DFT results

Crystal & Case & Functional & Remark & Distance between the magnesium solute and its closest nitrogen neighbor [Å] & Distance between the magnesium solute and its closest ruthenium neighbor [Å] & QTAIM charge of the Mg solute [e] & Mg solute Voronoi volume [Å³] \\
\hline
Mg at the coincidence boundary between Ru (0001) and WC-prototype TaN (0001) terminated by N & lowest-energy site, one solute atom per 1.01 nm², 16:13 surface unit cell match, twist angle 13.9°, TaN strain 2.2% and 2.2% & DFT-r2SCAN & an idealized interface, with no sites tried inside the TaN & 2.09 & 2.68 & 1.67 & 12.8 \\